First-principles data

polar o-phase (Pca21) Hf$_{0.5}$Zr$_{0.5}$O$_{2}$ (111) layer between two grounded Rh (111) contacts, 6 cation planes thick, ordered alloy, fcc Rh strained to fit the film, abrupt single-domain model, polarization counted from cubic fluorite, with 1/2 O removed and 1/2 F added for each outermost cation at its top interface, polarized toward the top interface, planes counted from the interface that the polarization points away from | r2SCAN+rVV10 (remark: not checked against measurements) | cation–anion polar displacement along the film normal in cation plane 1 0.14 Å | cation–anion polar displacement along the film normal in cation plane 2 0.18 Å | cation–anion polar displacement along the film normal in cation plane 3 0.17 Å | cation–anion polar displacement along the film normal in cation plane 4 0.17 Å | cation–anion polar displacement along the film normal in cation plane 5 0.17 Å
(0001)-oriented wurtzite AlN between short-circuited (110)-oriented RhAl electrodes, 8 cation planes thick, CsCl-type RhAl strained to fit the film, abrupt single-domain model, polarized from bottom to top, with one N moved from the film's outermost layer into the electrode at the top interface, one per 83 Å², neutral cell, planes counted from the interface that the polarization points away from | r2SCAN+rVV10 (remark: not checked against measurements; the electrode is strained by up to 6.4%) | cation–anion polar displacement along the film normal in cation plane 1 0.57 Å | cation–anion polar displacement along the film normal in cation plane 2 0.58 Å | cation–anion polar displacement along the film normal in cation plane 3 0.58 Å | cation–anion polar displacement along the film normal in cation plane 4 0.58 Å | cation–anion polar displacement along the film normal in cation plane 5 0.58 Å | cation–anion polar displacement along the film normal in cation plane 6 0.58 Å